Relaxed structures from a DFT study of Zn on Al's site next to Zr on Al's site in AlN (P63mc)

They can include metastable forms and reference structures, such as a clean host or a free molecule. Learned potentials proposed many of the starting structures, and made any amorphous part.

A periodic cell (Al148N150ZnZr, charge +1, net moment 1 μB), relaxed in HSE06:
300
Lattice="15.5237 0 0 -7.7618 13.4439 0 0 0 14.9044" pbc="T T T"
Al 0 1.793 -0.001
Al 3.102 1.792 -0.001
Al 6.208 1.785 0.002
Al 9.314 1.784 0.001
Al 12.42 1.79 -0.001
Al 1.55 4.48 -0.001
Al 4.65 4.478 0.004
Al 7.761 4.475 0.017
Al 10.871 4.471 0.004
Al -3.094 7.176 0
Al 3.097 7.173 0.002
Al 6.203 7.173 0.016
Al 9.312 7.17 0.011
Al -4.647 9.866 0
Al 1.55 9.861 -0.001
Al 4.65 9.864 0.001
Al 7.755 9.869 0.004
Al 0 12.546 -0.001
Al 6.208 12.551 -0.001
N 0 1.793 1.896
N 3.103 1.793 1.896
N 6.209 1.788 1.896
N 9.314 1.788 1.895
N 12.419 1.792 1.896
N -1.551 4.481 1.895
N 1.551 4.481 1.896
N 4.652 4.479 1.898
N 7.762 4.487 1.923
N 10.871 4.48 1.896
N -3.101 7.172 1.893
N 0 7.172 1.893
N 3.1 7.173 1.896
N 6.214 7.168 1.923
N 9.311 7.169 1.917
N -4.654 9.862 1.893
N -1.551 9.86 1.894
N 1.551 9.86 1.896
N 4.652 9.862 1.895
N 7.763 9.864 1.896
N -6.21 12.55 1.895
N -3.104 12.547 1.893
N 0 12.547 1.896
N 3.103 12.547 1.894
N 6.209 12.549 1.896
Al 1.551 0.898 2.482
Al 4.654 0.894 2.48
Al 7.762 0.892 2.481
Al 10.869 0.893 2.48
Al 13.972 0.897 2.482
Al 0 3.584 2.482
Al 3.099 3.582 2.484
Al 6.197 3.576 2.474
Al 9.325 3.575 2.473
Al 12.426 3.582 2.482
Al -1.547 6.272 2.479
Al 1.548 6.273 2.48
Al 4.643 6.269 2.474
Al 7.763 6.275 2.512
Al 10.879 6.27 2.475
Al -3.1 8.966 2.479
Al 0 8.963 2.481
Al 3.1 8.965 2.481
Al 6.206 8.978 2.473
Al 9.317 8.976 2.475
Al -4.656 11.657 2.479
Al -1.552 11.652 2.481
Al 1.552 11.652 2.481
Al 4.655 11.656 2.48
Al 7.762 11.66 2.482
N 1.551 0.897 4.38
N 4.652 0.894 4.375
N 7.762 0.895 4.379
N 10.871 0.893 4.375
N 13.973 0.898 4.379
N 0 3.584 4.38
N 3.101 3.584 4.383
N 6.195 3.573 4.37
N 9.329 3.572 4.368
N 12.423 3.583 4.38
N -1.546 6.271 4.374
N 1.547 6.271 4.375
N 4.638 6.268 4.37
N 10.886 6.269 4.371
N -3.102 8.964 4.376
N 0 8.963 4.378
N 3.103 8.964 4.379
N 6.205 8.983 4.368
N 9.319 8.983 4.371
N -4.657 11.659 4.374
N -1.553 11.652 4.378
N 1.553 11.652 4.378
N 4.656 11.658 4.375
N 7.762 11.657 4.38
N 7.765 6.276 4.468
Al 7.762 4.422 4.914
Al 6.158 7.201 4.914
Al 9.369 7.202 4.925
Al 0 1.793 4.965
Al 3.102 1.79 4.965
Al 6.203 1.777 4.961
Al 9.321 1.776 4.961
Al 12.421 1.79 4.964
Al -1.549 4.481 4.965
Al 1.549 4.481 4.965
Al 4.65 4.478 4.961
Al 10.875 4.476 4.958
Al -3.085 7.174 4.959
Al 0.001 7.172 4.963
Al 3.087 7.173 4.961
Al -4.644 9.875 4.959
Al -1.548 9.862 4.965
Al 1.549 9.861 4.965
Al 4.646 9.873 4.961
Al 7.76 9.87 4.958
Al -3.104 12.548 4.963
Al 0 12.544 4.965
Al 3.104 12.548 4.963
Al -6.208 12.552 4.965
Al 6.208 12.552 4.964
N 7.761 4.322 6.818
N 6.071 7.25 6.818
N 9.459 7.254 6.836
N 0 1.793 6.863
N 3.104 1.792 6.865
N 6.198 1.758 6.859
N 9.325 1.758 6.86
N 12.419 1.79 6.862
N -1.551 4.482 6.865
N 1.551 4.482 6.865
N 4.662 4.485 6.868
N 10.862 4.478 6.86
N -3.061 7.18 6.854
N 0.003 7.174 6.859
N 3.069 7.178 6.859
N -4.627 9.892 6.854
N -1.545 9.863 6.862
N 1.547 9.863 6.862
N 4.632 9.887 6.86
N 7.756 9.858 6.86
N -6.209 12.549 6.865
N -3.1 12.549 6.859
N 0 12.542 6.862
N 3.101 12.546 6.861
N 6.207 12.55 6.862
Al 7.761 0.881 7.45
Zr 7.758 6.272 7.392
Al -3.09 8.971 7.45
Al 0.001 8.965 7.45
Al 3.091 8.971 7.45
Al -1.551 11.652 7.45
Al 1.551 11.651 7.449
Al 1.55 0.899 7.451
Al 4.647 0.883 7.453
Al 10.877 0.881 7.453
Al 13.973 0.898 7.45
Al 6.172 3.519 7.459
Al 9.351 3.519 7.457
Al 0 3.582 7.451
Al 3.096 3.581 7.452
Al 12.428 3.577 7.453
Al -1.53 6.273 7.455
Al 1.535 6.273 7.453
Al 4.58 6.276 7.459
Al 10.957 6.267 7.458
Al 6.17 9.028 7.457
Al 9.353 9.045 7.458
Al -4.647 11.672 7.455
Al 4.649 11.668 7.453
Al 7.759 11.664 7.453
N 1.551 0.9 9.348
N 4.655 0.896 9.35
N 7.761 0.894 9.349
N 13.972 0.897 9.347
N 0.002 3.583 9.348
N 3.104 3.585 9.349
N 12.428 3.567 9.348
N 10.971 6.213 9.337
N 1.551 6.272 9.35
N -3.102 8.965 9.35
N 0.002 8.964 9.348
N 3.102 8.964 9.349
N 9.313 9.085 9.337
N -1.551 11.653 9.348
N 1.553 11.652 9.348
N 7.75 11.669 9.348
N 10.868 0.893 9.351
N 6.199 3.566 9.351
N 9.313 3.579 9.351
N 7.667 6.219 9.427
N -1.529 6.272 9.351
N 4.635 6.275 9.351
N 6.203 8.965 9.351
N -4.647 11.673 9.351
N 4.654 11.655 9.351
Al -0.001 1.793 9.935
Al 3.102 1.792 9.936
Al 6.204 1.776 9.943
Al 9.316 1.779 9.942
Al 12.423 1.784 9.937
Al -1.549 4.479 9.933
Al 1.55 4.481 9.936
Al 4.65 4.478 9.942
Al 10.882 4.461 9.94
Al -3.076 7.171 9.939
Al 0.007 7.173 9.939
Al 3.087 7.175 9.943
Zn 9.36 7.197 9.85
Al -4.643 9.884 9.939
Al -1.548 9.862 9.934
Al 1.55 9.862 9.936
Al 4.646 9.868 9.942
Al 7.752 9.883 9.94
Al 0.001 12.544 9.936
Al 3.101 12.546 9.939
Al -6.21 12.552 9.933
Al -3.099 12.553 9.939
Al 6.204 12.556 9.937
Al 7.75 4.427 9.978
Al 6.156 7.188 9.978
N -0.001 1.792 11.832
N 3.105 1.793 11.833
N 6.208 1.788 11.839
N 9.314 1.79 11.838
N 12.419 1.788 11.834
N -1.553 4.481 11.833
N 1.552 4.482 11.833
N 4.658 4.482 11.841
N 10.867 4.47 11.84
N -3.094 7.172 11.838
N 0.004 7.173 11.835
N 3.1 7.172 11.839
N -4.651 9.868 11.838
N -1.551 9.86 11.832
N 1.552 9.86 11.833
N 4.655 9.86 11.838
N 7.752 9.866 11.84
N -6.211 12.549 11.833
N 0.001 12.547 11.833
N 3.103 12.547 11.835
N -3.101 12.55 11.835
N 6.205 12.551 11.834
N 7.756 4.461 11.86
N 6.189 7.176 11.86
N 9.315 7.171 12.028
Al 1.551 0.898 12.419
Al 4.654 0.895 12.423
Al 7.761 0.891 12.423
Al 10.868 0.893 12.422
Al 13.972 0.897 12.421
Al 0.001 3.583 12.419
Al 3.1 3.583 12.421
Al 6.197 3.57 12.438
Al 9.318 3.574 12.438
Al 12.428 3.574 12.421
Al 7.705 6.242 12.435
Al 10.924 6.241 12.434
Al -1.54 6.272 12.42
Al 1.549 6.272 12.423
Al 4.637 6.271 12.438
Al -3.099 8.967 12.422
Al 0.001 8.965 12.42
Al 3.1 8.966 12.423
Al 6.202 8.972 12.438
Al 9.314 9.029 12.434
Al -4.653 11.664 12.421
Al -1.55 11.652 12.42
Al 1.551 11.651 12.421
Al 4.654 11.655 12.422
Al 7.756 11.665 12.421
N 1.552 0.897 14.316
N 4.655 0.897 14.319
N 7.761 0.895 14.319
N 10.867 0.896 14.318
N 13.972 0.897 14.317
N 0 3.585 14.316
N 3.103 3.584 14.317
N 6.208 3.584 14.333
N 9.313 3.584 14.333
N 12.42 3.584 14.317
N -1.551 6.273 14.317
N 1.552 6.273 14.318
N 4.655 6.274 14.333
N 7.758 6.272 14.332
N 10.867 6.273 14.329
N -3.103 8.964 14.317
N 0 8.963 14.316
N 3.103 8.963 14.319
N 6.207 8.963 14.332
N 9.314 8.964 14.329
N -4.658 11.654 14.317
N -1.552 11.652 14.316
N 1.552 11.652 14.317
N 4.657 11.653 14.318
N 7.761 11.654 14.317
Al -1.55 4.48 14.903
Al 0.001 7.172 14.902
Al -1.549 9.861 14.903
Al -3.103 12.549 14.902
Al 3.103 12.547 14.903
Al -6.21 12.551 14.903

A periodic cell (Al148N150ZnZr), relaxed in HSE06:
300
Lattice="15.5237 0 0 -7.7618 13.4439 0 0 0 14.9044" pbc="T T T"
Al 3.102 1.792 -0.001
Al 6.208 1.786 0.001
Al 9.314 1.788 -0.001
Al 1.55 4.48 -0.001
Al 4.651 4.478 0.003
Al 7.759 4.48 0.015
Al 10.873 4.476 0.002
Al 3.098 7.172 0.001
Al 6.206 7.169 0.015
Al 1.55 9.86 -0.001
Al 4.653 9.862 -0.001
Al 7.761 9.868 0.002
Al -0.001 12.546 -0.001
N 0 1.793 1.896
N 3.104 1.793 1.897
N 6.209 1.787 1.897
N 9.315 1.785 1.895
N 12.42 1.791 1.895
N -1.55 4.48 1.893
N 1.552 4.481 1.897
N 4.652 4.478 1.898
N 7.761 4.481 1.924
N 10.873 4.474 1.897
N -3.094 7.175 1.894
N 0.002 7.172 1.893
N 3.1 7.173 1.897
N 6.209 7.17 1.924
N 9.312 7.169 1.906
N -4.648 9.866 1.894
N -1.548 9.862 1.892
N 1.552 9.86 1.896
N 4.651 9.863 1.895
N 7.758 9.868 1.897
N -3.102 12.549 1.893
N 0.001 12.547 1.896
N 3.104 12.547 1.894
N -6.209 12.551 1.893
N 6.208 12.55 1.895
Al 1.552 0.897 2.482
Al 4.655 0.894 2.48
Al 7.762 0.893 2.481
Al 10.87 0.894 2.479
Al 13.972 0.897 2.481
Al 0 3.585 2.482
Al 3.1 3.583 2.484
Al 6.199 3.577 2.475
Al 9.325 3.575 2.472
Al 12.425 3.582 2.481
Al -1.547 6.273 2.476
Al 1.549 6.273 2.48
Al 4.644 6.27 2.475
Al 7.766 6.277 2.497
Al 10.879 6.271 2.459
Al -3.099 8.966 2.475
Al 0 8.963 2.48
Al 3.102 8.965 2.481
Al 6.206 8.977 2.471
Al 9.318 8.975 2.459
Al -4.655 11.657 2.476
Al -1.552 11.652 2.48
Al 1.552 11.652 2.481
Al 4.656 11.656 2.479
Al 7.762 11.659 2.481
N 1.552 0.899 4.38
N 4.653 0.895 4.376
N 7.762 0.895 4.38
N 10.872 0.893 4.376
N 13.973 0.898 4.379
N 0.001 3.584 4.38
N 3.102 3.584 4.384
N 6.195 3.573 4.37
N 9.329 3.57 4.365
N 12.426 3.582 4.378
N -1.541 6.27 4.371
N 1.549 6.272 4.376
N 4.639 6.268 4.37
N 10.89 6.268 4.355
N -3.098 8.967 4.37
N 0.002 8.963 4.377
N 3.103 8.964 4.38
N 6.204 8.983 4.365
N 9.321 8.987 4.355
N -4.655 11.663 4.371
N -1.551 11.653 4.377
N 1.553 11.652 4.379
N 4.657 11.658 4.376
N 7.762 11.66 4.378
N 7.767 6.277 4.452
Al 7.764 4.429 4.913
Al 6.165 7.199 4.913
Al 9.373 7.204 4.91
Al 0 1.793 4.966
Al 3.103 1.791 4.967
Al 6.204 1.779 4.963
Al 9.321 1.779 4.962
Al 12.422 1.791 4.965
Al -1.549 4.482 4.966
Al 1.55 4.482 4.967
Al 4.652 4.479 4.964
Al 10.875 4.479 4.952
Al -3.085 7.175 4.952
Al 0.001 7.171 4.964
Al 3.091 7.173 4.963
Al -4.644 9.875 4.952
Al -1.549 9.861 4.965
Al 1.55 9.861 4.966
Al 4.649 9.872 4.962
Al 7.763 9.868 4.952
Al -3.104 12.549 4.964
Al 0 12.545 4.966
Al 3.105 12.548 4.965
Al -6.207 12.551 4.966
Al 6.21 12.551 4.965
N 7.763 4.327 6.813
N 10.863 4.477 6.848
N -3.055 7.183 6.841
N 6.076 7.249 6.813
N 9.472 7.262 6.803
N -4.621 9.896 6.841
N 7.756 9.858 6.848
N 0 1.793 6.864
N 3.105 1.792 6.866
N 6.199 1.761 6.861
N 9.326 1.759 6.86
N 12.42 1.79 6.863
N -1.551 4.482 6.865
N 1.552 4.482 6.866
N 4.663 4.485 6.87
N 0.005 7.174 6.86
N 3.072 7.177 6.861
N -1.543 9.865 6.861
N 1.548 9.863 6.863
N 4.633 9.886 6.86
N -6.208 12.549 6.865
N 0.001 12.543 6.863
N 3.102 12.547 6.862
N -3.099 12.55 6.86
N 6.208 12.55 6.863
Zr 7.779 6.284 7.4
Al -3.093 8.97 7.447
Al 1.55 0.897 7.454
Al 4.649 0.884 7.456
Al 7.762 0.883 7.453
Al 10.877 0.884 7.455
Al 13.973 0.898 7.453
Al 6.179 3.526 7.463
Al 9.351 3.526 7.456
Al -0.001 3.583 7.454
Al 3.098 3.582 7.455
Al 12.423 3.582 7.454
Al -1.534 6.276 7.456
Al 1.537 6.274 7.456
Al 4.59 6.278 7.463
Al 10.955 6.276 7.455
Al 0 8.964 7.451
Al 3.093 8.97 7.453
Al 6.177 9.025 7.456
Al 9.36 9.039 7.455
Al -4.646 11.667 7.456
Al -1.551 11.651 7.452
Al 1.552 11.651 7.451
Al 4.651 11.667 7.455
Al 7.761 11.657 7.454
N 1.551 0.898 9.35
N 13.971 0.896 9.349
N 0.001 3.583 9.35
N 9.311 3.58 9.349
N 12.425 3.567 9.349
N 10.969 6.215 9.304
N -3.103 8.964 9.346
N 0.002 8.964 9.35
N 6.203 8.963 9.349
N 9.314 9.081 9.304
N -1.551 11.653 9.35
N 1.553 11.652 9.349
N 7.749 11.666 9.349
N 4.654 0.894 9.352
N 7.762 0.894 9.351
N 10.867 0.893 9.352
N 3.103 3.584 9.351
N 6.197 3.561 9.354
N 7.644 6.206 9.398
N -1.531 6.274 9.351
N 1.549 6.273 9.352
N 4.63 6.275 9.354
N 3.102 8.964 9.351
N -4.647 11.67 9.351
N 4.654 11.654 9.352
Al -0.002 1.792 9.936
Al 3.102 1.79 9.938
Al 6.204 1.777 9.946
Al 9.316 1.786 9.943
Al 12.421 1.788 9.939
Al -1.555 4.482 9.933
Al 1.549 4.481 9.938
Al 4.653 4.479 9.944
Al 10.877 4.484 9.938
Al -3.099 7.163 9.936
Al 0.002 7.173 9.941
Al 3.088 7.174 9.946
Al -4.66 9.868 9.936
Al -1.555 9.858 9.935
Al 1.549 9.861 9.937
Al 4.652 9.864 9.943
Al 7.769 9.867 9.938
Al -6.21 12.546 9.933
Al -3.102 12.549 9.941
Al 0 12.544 9.937
Al 3.102 12.547 9.94
Al 6.206 12.553 9.939
Al 7.749 4.44 9.979
Al 6.167 7.18 9.979
Zn 9.356 7.194 9.987
N -0.001 1.792 11.833
N 3.104 1.792 11.835
N 6.207 1.789 11.842
N 9.314 1.792 11.839
N 12.419 1.79 11.836
N -1.553 4.48 11.833
N 1.551 4.481 11.835
N 4.657 4.481 11.842
N 10.865 4.478 11.841
N -3.104 7.168 11.838
N 0.001 7.171 11.837
N 3.1 7.171 11.842
N -4.659 9.861 11.838
N -1.553 9.859 11.833
N 1.551 9.86 11.834
N 4.656 9.859 11.839
N 7.758 9.86 11.841
N -6.211 12.548 11.833
N -3.103 12.548 11.837
N 0 12.547 11.834
N 3.103 12.547 11.836
N 6.207 12.549 11.836
N 7.757 4.467 11.862
N 6.195 7.173 11.862
N 9.311 7.168 11.991
Al 1.55 0.895 12.418
Al 4.654 0.893 12.423
Al 7.762 0.894 12.423
Al 10.868 0.896 12.421
Al 13.971 0.897 12.421
Al -0.002 3.584 12.418
Al 3.101 3.583 12.421
Al 6.204 3.579 12.438
Al 9.318 3.585 12.434
Al 12.418 3.585 12.418
Al -1.555 6.274 12.418
Al 1.548 6.273 12.423
Al 4.649 6.273 12.438
Al 7.761 6.273 12.442
Al 10.864 6.274 12.44
Al -3.11 8.96 12.417
Al -0.002 8.963 12.419
Al 3.102 8.964 12.423
Al 6.211 8.966 12.434
Al 9.313 8.961 12.44
Al -1.553 11.649 12.419
Al -4.658 11.65 12.418
Al 1.551 11.651 12.421
Al 4.657 11.653 12.421
Al 7.761 11.652 12.418
N 1.551 0.898 14.316
N 4.655 0.897 14.319
N 7.761 0.894 14.319
N 10.867 0.895 14.318
N 13.972 0.897 14.318
N 0 3.584 14.316
N 3.102 3.584 14.318
N 6.206 3.581 14.334
N 9.313 3.584 14.333
N 12.422 3.581 14.317
N -1.548 6.272 14.316
N 1.551 6.272 14.319
N 4.651 6.273 14.334
N 7.745 6.264 14.35
N 10.88 6.265 14.346
N -3.103 8.964 14.317
N 0.001 8.963 14.316
N 3.102 8.964 14.319
N 6.207 8.963 14.333
N 9.313 8.979 14.346
N -4.657 11.656 14.316
N -1.552 11.652 14.316
N 1.552 11.651 14.318
N 4.656 11.653 14.318
N 7.76 11.657 14.317
Al 0 1.793 14.902
Al 12.42 1.792 14.902
Al -1.551 4.481 14.9
Al -3.098 7.171 14.903
Al 0 7.171 14.9
Al 9.312 7.169 14.887
Al -4.653 9.865 14.903
Al -1.552 9.859 14.9
Al -6.21 12.549 14.9
Al -3.105 12.548 14.9
Al 3.104 12.548 14.902
Al 6.209 12.55 14.902

A periodic cell (Al148N150ZnZr, charge -1, net moment 1 μB), relaxed in HSE06:
300
Lattice="15.5237 0 0 -7.7618 13.4439 0 0 0 14.9044" pbc="T T T"
Al -0.002 1.792 0.001
Al 3.102 1.794 0.002
Al 6.203 1.804 -0.001
Al -1.551 4.484 0
Al 1.552 4.479 0.002
Al 4.655 4.481 0
Al 7.756 4.485 0.001
Al -0.013 7.152 -0.001
Al 3.111 7.16 -0.001
Al 6.209 7.164 0.001
Al 9.311 7.169 -0.001
Al -6.206 12.548 0
Al -3.127 12.546 -0.001
N 1.535 9.599 1.83
N -0.234 12.664 1.829
N 0.007 1.797 1.9
N 3.099 1.797 1.899
N 6.179 1.834 1.896
N 9.308 1.79 1.906
N 12.453 1.844 1.899
N -1.548 4.484 1.899
N 1.553 4.475 1.899
N 4.654 4.48 1.898
N 7.757 4.486 1.902
N 10.864 4.484 1.901
N -0.026 7.119 1.896
N 3.125 7.124 1.896
N -3.111 7.167 1.899
N 6.211 7.165 1.902
N 9.311 7.169 1.898
N -4.663 9.856 1.899
N -1.556 9.858 1.897
N 4.651 9.856 1.906
N 7.762 9.856 1.901
N -6.206 12.551 1.899
N -3.163 12.551 1.896
N 6.271 12.552 1.899
N 3.339 12.683 1.993
Zr 1.621 11.692 2.189
Al 1.552 0.897 2.483
Al 4.65 0.899 2.48
Al 7.719 0.934 2.491
Al 13.976 0.899 2.48
Al 10.912 0.976 2.514
Al 0 3.585 2.483
Al 3.104 3.585 2.484
Al 6.201 3.6 2.49
Al 9.309 3.587 2.484
Al 12.428 3.607 2.489
Al -1.566 6.259 2.49
Al 1.551 6.267 2.48
Al 4.666 6.259 2.49
Al 7.762 6.275 2.486
Al 10.861 6.274 2.484
Al -0.028 8.897 2.49
Al 3.115 8.907 2.491
Al -3.11 8.96 2.482
Al 6.208 8.958 2.484
Al 9.311 8.958 2.484
Al -4.677 11.648 2.49
Al 7.785 11.649 2.489
Al -1.623 11.661 2.49
Al 4.748 11.651 2.514
N 1.554 0.896 4.383
N 4.655 0.897 4.383
N 7.755 0.909 4.388
N 10.877 0.93 4.411
N 13.975 0.899 4.386
N 0 3.587 4.383
N 3.105 3.586 4.384
N 6.207 3.59 4.389
N 9.312 3.591 4.385
N 12.423 3.597 4.389
N -1.556 6.274 4.389
N 1.552 6.273 4.383
N 4.66 6.27 4.389
N 7.763 6.275 4.385
N 10.865 6.276 4.383
N -3.106 8.962 4.382
N -0.005 8.956 4.387
N 3.112 8.951 4.388
N 6.213 8.959 4.385
N 9.315 8.961 4.383
N -4.659 11.649 4.389
N 4.691 11.644 4.411
N 7.774 11.649 4.389
N -1.561 11.651 4.387
N 1.558 11.655 4.449
Al 0.002 1.794 4.967
Al 3.105 1.793 4.967
Al 6.205 1.795 4.973
Al 9.312 1.796 4.976
Al 12.429 1.804 4.982
Al -1.55 4.485 4.974
Al 1.552 4.482 4.967
Al 4.656 4.481 4.974
Al 7.761 4.483 4.97
Al 10.866 4.483 4.969
Al -3.107 7.171 4.969
Al 0 7.169 4.973
Al 3.105 7.166 4.973
Al 6.21 7.169 4.97
Al 9.314 7.17 4.97
Al -4.658 9.857 4.969
Al -1.551 9.86 4.969
Al 1.559 9.867 4.96
Al 4.659 9.856 4.976
Al 7.763 9.858 4.969
Al -6.206 12.549 4.974
Al -3.106 12.549 4.973
Al 0.01 12.55 4.96
Al 3.114 12.553 4.953
Al 6.224 12.551 4.982
N 0.004 1.795 6.864
N 3.104 1.794 6.865
N 6.206 1.796 6.87
N 9.311 1.795 6.875
N 12.426 1.799 6.876
N -1.55 4.483 6.87
N 1.553 4.481 6.865
N 4.656 4.481 6.87
N 7.761 4.483 6.867
N 10.866 4.484 6.866
N -3.107 7.17 6.867
N -0.001 7.168 6.87
N 3.105 7.166 6.87
N 6.21 7.169 6.867
N 9.314 7.17 6.867
N 1.552 9.849 6.869
N -4.658 9.858 6.867
N -1.553 9.859 6.87
N 4.657 9.855 6.875
N 7.763 9.858 6.866
N -6.207 12.549 6.87
N -3.107 12.549 6.87
N -0.009 12.553 6.869
N 3.116 12.554 6.865
N 6.219 12.551 6.876
Al 1.556 11.654 7.429
Al 1.553 0.898 7.453
Al 4.655 0.897 7.452
Al 7.759 0.894 7.454
Al 10.869 0.895 7.451
Al 13.976 0.9 7.455
Al 0.001 3.585 7.453
Al 3.104 3.585 7.453
Al 6.209 3.586 7.453
Al 9.314 3.587 7.452
Al 12.419 3.589 7.455
Al -1.554 6.275 7.453
Al 1.552 6.273 7.452
Al 4.658 6.274 7.453
Al 7.761 6.274 7.454
Al 10.865 6.274 7.454
Al -3.105 8.963 7.452
Al 0.003 8.964 7.454
Al 3.101 8.962 7.454
Al 6.21 8.962 7.452
Al 9.313 8.962 7.454
Al -4.657 11.651 7.453
Al -1.55 11.654 7.454
Al 4.657 11.655 7.451
Al 7.765 11.65 7.455
N 1.552 0.897 9.349
N 4.654 0.898 9.347
N 10.867 0.895 9.35
N 13.976 0.9 9.345
N 0 3.585 9.349
N 3.104 3.585 9.35
N 6.209 3.587 9.349
N 9.313 3.59 9.346
N 12.418 3.59 9.348
N -1.555 6.274 9.348
N 1.552 6.271 9.347
N 4.658 6.273 9.349
N -3.109 8.961 9.347
N 6.213 8.96 9.346
N -4.659 11.65 9.348
N 7.765 11.649 9.348
N 1.552 11.652 9.339
N 7.758 0.895 9.351
N 7.762 6.274 9.35
N 10.865 6.274 9.351
N 0 8.962 9.353
N 3.101 8.961 9.351
N 9.313 8.961 9.351
N -1.553 11.652 9.353
N 4.656 11.654 9.35
Al 0 1.793 9.939
Al 3.103 1.793 9.938
Al 6.207 1.793 9.933
Al 9.314 1.794 9.928
Al 12.421 1.793 9.93
Al -1.553 4.481 9.936
Al 1.551 4.481 9.938
Al 4.656 4.481 9.935
Al 7.762 4.481 9.937
Al 10.865 4.481 9.939
Al -3.107 7.17 9.936
Al 0 7.168 9.931
Al 3.103 7.169 9.933
Al 6.209 7.171 9.937
Al 9.313 7.17 9.939
Al -4.659 9.858 9.936
Al -1.555 9.858 9.93
Al 1.552 9.867 9.942
Al 4.658 9.858 9.928
Al 7.76 9.859 9.939
Al -6.211 12.548 9.936
Al -3.107 12.549 9.931
Al 0.007 12.544 9.942
Al 6.211 12.55 9.93
Al 3.098 12.544 9.95
N 0.002 1.794 11.834
N 3.103 1.793 11.834
N 6.202 1.796 11.826
N 9.307 1.802 11.812
N 12.429 1.798 11.815
N -1.551 4.481 11.829
N 1.552 4.48 11.834
N 4.655 4.48 11.83
N 7.76 4.483 11.832
N 10.865 4.481 11.834
N -3.108 7.168 11.832
N -0.002 7.161 11.823
N 3.103 7.163 11.826
N 6.209 7.168 11.832
N 9.312 7.17 11.835
N 4.661 9.849 11.812
N -4.661 9.857 11.832
N -1.561 9.854 11.821
N 1.549 9.861 11.846
N 7.76 9.858 11.834
N -6.21 12.55 11.829
N 0 12.545 11.846
N -3.114 12.551 11.823
N 6.219 12.555 11.815
N 3.095 12.543 11.854
Al 1.551 0.896 12.421
Al 4.656 0.896 12.419
Al 7.763 0.906 12.405
Al 10.867 0.914 12.42
Al 13.968 0.895 12.42
Al -0.002 3.585 12.421
Al 3.104 3.585 12.42
Al 6.208 3.586 12.418
Al 9.312 3.583 12.425
Al 12.42 3.583 12.421
Al -1.555 6.271 12.417
Al 1.551 6.273 12.419
Al 4.657 6.273 12.418
Al 7.759 6.273 12.422
Al 10.864 6.271 12.423
Al -3.109 8.961 12.421
Al -0.011 8.954 12.406
Al 3.113 8.959 12.406
Al 6.206 8.963 12.425
Al 9.311 8.963 12.423
Al -1.566 11.647 12.406
Al 4.672 11.644 12.42
Al -4.662 11.651 12.417
Al 7.76 11.654 12.421
Al 1.546 11.648 12.493
N 1.554 0.898 14.319
N 4.653 0.898 14.318
N 7.752 0.926 14.292
N 13.975 0.899 14.318
N 10.87 1.041 14.266
N 0.002 3.586 14.319
N 3.104 3.585 14.318
N 6.204 3.593 14.313
N 9.301 3.604 14.322
N 12.43 3.61 14.314
N -1.561 6.268 14.311
N 1.551 6.27 14.318
N 4.66 6.266 14.313
N 7.76 6.273 14.319
N 10.862 6.275 14.319
N -0.037 8.923 14.289
N 3.125 8.94 14.292
N 6.219 8.942 14.322
N -3.115 8.957 14.318
N 9.312 8.959 14.319
N -4.667 11.648 14.311
N -1.606 11.64 14.289
N 4.784 11.583 14.266
N 7.788 11.649 14.314
N 1.436 11.585 14.411
Al 9.318 1.798 14.9
Al 12.42 1.812 14.9
Al 10.865 4.479 14.901
Al -3.108 7.166 14.902
Al 1.54 9.768 14.866
Al -4.662 9.859 14.902
Al -1.557 9.856 14.894
Al 4.663 9.86 14.9
Al 7.758 9.86 14.901
Al 6.226 12.539 14.9
Al -0.085 12.583 14.866
Zn 3.177 12.59 14.856
